First-principles data

| Crystal | Symmetry | Case | Method | Remark | Result |
|---|---|---|---|---|---|
| CrMn2C | Cmcm | - | mTASK | - | density of states within about 0.4 eV of the Fermi level 0.878 states/eV per atom |
| Ba5V5O14 | P-3m1 | Bi incorporated on the vanadium sublattice (site 2 of 3), substitution level 1/5 | PBEsol | - | density of states within about 0.4 eV of the Fermi level 0.301 states/eV per atom; spin polarisation near the Fermi level 50.58 %; net spin moment of the cell 1.014 μB; largest spin moment on one atom 0.879 μB |
| Cu3NbSeTe3 | R3m | Cl incorporated on the Se sublattice, substitution level 1/4 | r2SCAN | - | calculated widest gap near the Fermi level 0.975 eV; calculated gap between filled and empty levels 0.000 eV |
| Ru3Ir2Co(10-10) surface | P-3m1 | slab thickness = 6.9 Å | r2SCAN | - | density of states within about 0.2 eV of the Fermi level 1.171 states/eV per atom; spin polarisation near the Fermi level -8.82 %; largest spin moment on one atom 1.969 μB |
| Ba2LuWO6(1 1 0) surface | Fm-3m | slab thickness = 11.7 Å | r2SCAN | - | density of states within about 0.2 eV of the Fermi level 0.402 states/eV per atom |
| TiTaW | P3m1 | Mo incorporated on the Ta sublattice, substitution level 1/9 | HISS | - | density of states within about 0.4 eV of the Fermi level 0.672 states/eV per atom |
| Cd3Zn2S5 | C2 | (100) surface, 13.4 Å film | r2SCAN | - | calculated smallest direct gap 1.550 eV |
| alpha-PbO2 | Pbcn | C substituting for Pb, 1 in 8 | LDA | doubtful: it includes the strain energy of another functional's geometry | substitution energy 3.34 eV |
| Co5Ni3Si4 | Pm | Sb incorporated on the Si sublattice (site 4 of 4), substitution level 1/8 | PBEsol | - | substitution energy 2.25 eV |
| TaGeTe4 | - | Bi incorporated on the Ge sublattice in a sheet, substitution level 1/6 | PBEsol | - | density of states within about 0.4 eV of the Fermi level 0.337 states/eV per atom |
| alpha-tin | - | Se substitutional, substitution level 1/32 | TM | doubtful: the average over energy may be far from the value at the Fermi level itself, and can even change the other way | density of states within about 0.4 eV of the Fermi level 0.203 states/eV per atom |
| ZrNbW2N4(11-20) surface | P-6m2 | slab thickness = 5.9 Å | MACE-MPA-0 (machine-learned potential) | - | surface energy 1.40 J/m² |